Simulation summary

## Ag₅MnTe₆ (silver manganese telluride) (space group C2/m)
r2SCAN+rVV10 results
formation energy: -0.11 eV/atom

## PrZn2Al2 (space group I4/mmm)
r2SCAN results
formation energy: -0.50 eV/atom

## InRh2Te3 (space group P-3m1)
r2SCAN results
formation energy: -0.40 eV/atom

## SrPbGa₄O₈ (strontium lead gallium oxide) (space group Imm2)
r2SCAN results
formation energy: -2.13 eV/atom

## BaCaMnS3 (space group Pnma)
r2SCAN results
formation energy: -1.96 eV/atom

## C₁₀H₁₃BiCl₂O₂ (space group P1̄)
r2SCAN+rVV10 results
formation energy: -0.26 eV/atom

## GaNb3(PO4)6 (space group R3)
r2SCAN results
formation energy: -2.56 eV/atom

## C16H18Cu4I4N6 (space group P-1)
r2SCAN+rVV10 results
formation energy: -0.04 eV/atom

## CaPt₄Sn intermetallic (space group F4̄3m)
r2SCAN results
formation energy: -0.64 eV/atom

## La5Pt2In (space group I4/mcm)
r2SCAN results
formation energy: -0.85 eV/atom

## AcRh₂Sn intermetallic (space group R3̄m)
r2SCAN results
formation energy: -0.73 eV/atom

## Y2Ag3Si (space group Fmmm)
r2SCAN results
formation energy: -0.39 eV/atom

## Ba₄CuRe₂O₁₂ (barium copper rhenium oxide) (space group C2/m)
r2SCAN results
formation energy: -2.40 eV/atom

## C14H26N2O8 (space group C2)
r2SCAN+rVV10 results
formation energy: -0.49 eV/atom

## C5H5NS (space group P21/c)
r2SCAN+rVV10 results
formation energy: -0.02 eV/atom

## FeRh₄Cu intermetallic (space group P4/mmm)
r2SCAN results
formation energy: 0.01 eV/atom